compound & space group & system & functional & result \\
\hline
AlBN2 & P3m1 & - & HSE06@PBE & calculated minimum direct energy gap 6.531 eV \\
CaAgGe & P-62m & +1.5% biaxial strain in the (0001) plane, other dimensions held & DFT-PBE & D(E) averaged from about 0.2 eV below to about 0.2 eV above E_F 0.604 states/eV per atom; elastic strain energy 3.779 meV atom⁻¹; ⟨σ_∥⟩ (tension positive) 1.778 GPa \\